Relaxed structures from a DFT study of the gas-phase abstraction Cu(P(CH3)3)Cp + CH3 → Cu(P(CH2)(CH3)2)Cp + CH4

They can include metastable forms and fragments. Learned potentials proposed many of the starting structures.

A free molecule (8 C, 1 Cu, 13 H and 1 P atoms, doublet), relaxed in ωB97X-D3(BJ):
23
pbc="F F F"
Cu 0.228 0.676 0.003
C 0.782 -2.123 -1.538
H 1.81 -2.421 -1.313
H 0.519 -1.973 -2.589
P -0.216 -1.401 -0.276
C 0.053 -2.458 1.182
H -0.199 -3.508 0.972
H -0.566 -2.086 2.012
H 1.107 -2.387 1.486
C -1.928 -1.773 -0.773
H -2.615 -1.376 -0.012
H -2.142 -1.264 -1.724
H -2.087 -2.855 -0.891
C -0.376 2.773 -0.416
H -1.18 3.059 -1.095
C -0.505 2.541 0.984
H -1.425 2.615 1.564
C 0.787 2.228 1.5
H 1.028 2.022 2.543
C 1.715 2.267 0.418
H 2.79 2.099 0.489
C 0.996 2.604 -0.767
H 1.425 2.739 -1.76

The reactants' complex (9 C, 1 Cu, 17 H and 1 P atoms, doublet), relaxed in ωB97X-D3(BJ):
28
pbc="F F F"
Cu -0.093 0.761 0.655
C -1.487 -1.682 -1.193
H -2.468 -1.205 -1.054
H -1.622 -2.766 -1.327
H -1.022 -1.258 -2.094
P -0.429 -1.313 0.243
C 1.055 -2.311 -0.102
H 0.798 -3.365 -0.289
H 1.562 -1.897 -0.986
H 1.744 -2.248 0.752
C -1.236 -2.256 1.578
H -1.378 -3.312 1.301
H -2.212 -1.803 1.802
H -0.619 -2.197 2.487
C -0.98 2.793 0.862
H -2.042 3.014 0.751
C -0.318 2.453 2.078
H -0.784 2.372 3.06
C 1.068 2.278 1.791
H 1.847 2.039 2.516
C 1.262 2.512 0.399
H 2.216 2.482 -0.13
C -0.004 2.83 -0.176
H -0.187 3.088 -1.22
C 1.324 0.229 -2.918
H 0.637 0.242 -3.768
H 2.324 -0.191 -3.043
H 1.042 0.709 -1.977
